According to hybrid DFT (HSE06), a F substitutional on O (F_O) (site 1 of 3) in Ca2HfPbO6 in P2_1/c (1 in 24) has a calculated widest gap near the Fermi level of 2.504 eV and a calculated gap between filled and empty levels of 0.000 eV. According to GW (G₀W₀@r2SCAN), a Se substitutional on W (Se_W) (site 2 of 2) in gamma-WO3 (1 in 8) has a calculated widest gap near the Fermi level of 2.469 eV and a calculated gap between filled and empty levels of 2.469 eV. As measured, WO3 (P21/c) has a band gap of 2.8 eV (n-type).